Computed values

an adlayer of atomic C on Ni(111), 0.85 nm² cell by optB88-vdW//rev-vdW-DF2 (remark: not checked against measurements) => mean formation energy per adsorbate (1.2 per nm², against CH4(g) and H2(g)) 1.58 eV, mean formation energy per adsorbate (4.7 per nm², against CH4(g) and H2(g)) 1.58 eV
wurtzite ZnO, complex formed by a nitrogen dopant on an oxygen site and an oxygen vacancy, charge -1, Cs symmetry, local vibrational mode: the highest of 3 by r2SCAN meta-GGA => share of the mode's kinetic energy (on the defect's N) 0.83, share of the mode's kinetic energy (on a Zn 1.92 Å from the defect's N, the higher in share of 2 such) 0.04, share of the mode's kinetic energy (on a Zn 1.92 Å from the defect's N, the lower in share of 2 such) 0.04, angle of the motion from the c axis (for the defect's N) 79 degrees
surface decomposition of AlHCl* to AlH* + Cl* on the Al termination of θ-CuAl₂(001) by optB88-vdW//rev-vdW-DF2 (remark: this method puts whole depositions too far uphill) => reaction energy (each species adsorbed separately) 0.09 eV
5-atom Cu cluster on the bare InP(110) surface, lowest total energy among the structures sampled, no cluster-surface reaction by r2SCAN+rVV10 (remark: this method missed its lab check; an atom lies within the surface; may include a change of the surface itself; includes the cost of raising sunken adatoms to the surface; rests on an intact structure that is metastable against reacting with the surface) => binding energy per atom against isolated adatoms (positive if bound) 0.50 eV, energy to detach one atom as an isolated adatom 0.35 eV
In-Ga-Zn oxide (amorphous, 4:1:1 metal atomic ratio), Zn atom (bonded to 5 O; 3.37 Å from the defect) at interstitial H (charge +1; as a hydroxyl; nearest metals Zn at 2.4 Å, In at 2.5 Å, In at 2.6 Å, In at 2.7 Å and In at 2.7 Å) by LAK on r2SCAN geometries (remark: such values missed their lab check; a learned potential made the glass) => quadrupole coupling C_Q of ⁶⁷Zn 41.5 MHz
pair of neutral As and Zr atoms in vacuum, lowest-lying state found, unrestricted orbitals by scalar-relativistic LDA (remark: unlike r2SCAN's) => net number of unpaired spins (1.5 Å apart) 1, net number of unpaired spins (1.6 Å apart) 1
substitutional F on the O site in amorphous In-Zn-O (In:Zn = 1:5), at the oxygen site with four zinc nearest neighbours at 1.94, 1.94, 1.96 and 1.96 Å prior to defect formation by HSE06 hybrid DFT (remark: a learned potential made the glass; not checked against measurements; one site in one model; includes a lasting rearrangement of the glass) => transition level below conduction band (+1/-1) -0.71 eV
a rearranged form of amorphous SiO2 with F, after replacing 1.4 O per nm² by 2 F each, 1.45 nm² cell by r2SCAN+rVV10 (remark: one patch of a glass that a learned potential made) => highest occupied level of the slab's upper half (relative to vacuum) -9.33 eV, lowest unoccupied level of the slab's upper half (relative to vacuum) -2.44 eV
amorphous InGaZnO₄ with a low mass density of 5.24 g cm⁻³, In atom (with a share of the trapped electrons; neighbours O at 2.06, 2.21, 2.23, 2.31 and 2.33 Å; nearest metal In at 2.74 Å; 2.71 Å from the defect) at interstitial H (charge -1; as a hydroxyl; nearest metals Zn at 2.6 Å, In at 2.7 Å, In at 2.7 Å, Ga at 3.0 Å and Ga at 3.3 Å) by r2SCAN meta-GGA (remark: such values missed their lab check, which had only other elements; a learned potential made the glass; metals trap two of the electrons, and in HSE06 such forms are almost never as stable as charge +1; includes a lasting rearrangement of the glass) => quadrupole coupling C_Q of ¹¹⁵In 249 MHz, field-gradient asymmetry η 0.18
one Ir atom adsorbed on bare β-Mo₂N-type tetragonal W₂N(001) by r2SCAN+rVV10 (remark: this method missed its lab check on metal adatoms; the adatom is metastable, as it's lower once it enters or rearranges the surface; the slab's magnetism may be an artefact; the surface is metastable, as it has a lower form) => adsorption energy from the free atom (negative if bound) -7.005 eV
the gas-phase reaction ZrH4 + H2S → ZrH3(SH) + H2 by ωB97M-V//PBE0-D3(BJ) (remark: not checked against measurements) => reaction enthalpy at 298 K -138.7 kJ/mol, Gibbs energy of reaction at 298 K and 1 bar -139 kJ/mol, Gibbs energy of reaction at 500 K and 1 bar -139 kJ/mol, Gibbs energy of reaction at 700 K and 1 bar -141 kJ/mol
Si3N4 on Si(001), N atom (bonded to 3 Si at 1.78 to 1.84 Å; 2.4 Å from the defect's centre; 2.5 Å into the amorphous Si3N4 from the interface) at an N vacancy (charge -1; 3.3 Å into the amorphous Si3N4 from the interface) in a stack by PBEsol ΔSCF on HSE06 geometries (remark: atoms' shifts narrowly missed their lab check; one small model of the interface) => core-level N 1s binding-energy shift (relative to the mean line inside the amorphous Si3N4 without the defect) -0.49 eV, initial-state part of the N 1s shift (relative to the mean line inside the amorphous Si3N4 without the defect) 0.05 eV, final-state (screening) part of the N 1s shift (relative to the mean line inside the amorphous Si3N4 without the defect) -0.54 eV
otherwise hydrogen-covered (0001) face of 4H-SiC with bilayer steps, reaction SiH3Cl(g) → SiH3* + Cl* (dissociative adsorption; SiH3 goes to the C atom and Cl to the Si atom) at an atom of a step's edge and the lower terrace's nearest (bare C and bare Si), slab model with a 2.62 nm² lateral cell by rev-vdW-DF2//r2SCAN+rVV10 (remark: not checked against measurements) => adsorption energy before reaction (negative if bound) -0.31 eV, reaction energy (from the separated reactants to the product) -2.95 eV
gaseous Mo(CO)(CNMe), name: carbonyl(methyl isocyanide)molybdenum by ωB97M-V//ωB97X-D3(BJ) (remark: not checked against measurements; unsure, as CCSD(T) disagrees; a ground state's spin is unsure) => adiabatic electron affinity 0.90 eV
monoclinic Al₇GaN₈ (space group #8), boron dopant on an aluminum site, ordered alloy, Wyckoff position 4b, coordinated by 4 N at an average distance of 1.89 Å by DD-RSH-CAM => highest stable charge 2 e, lowest stable charge 0.00 e
Rh(C₂H₅)F₅(a) → RhF₅(a) + C₂H₅(a) on the rhodium (111) surface by r2SCAN+rVV10//rev-vdW-DF2 (remark: the same calculation in rev-vdW-DF2 missed its lab check; the energy of spin polarization is rev-vdW-DF2's; may be too high, as its change with spin is borrowed; a much lower path may exist; the slab's lower magnetic state isn't used) => activation barrier from the adsorbed reactant 1.17 eV